Calculated properties

Q: What does HSE06 hybrid DFT give for GdV2O4 in I41/amd?
A: The calculated energy gap is 1.38 eV.

Task: estimate the r2SCAN0 result for Mg(BrO3)2·H2O in P21/c.
Answer: calculated energy gap 7.19 eV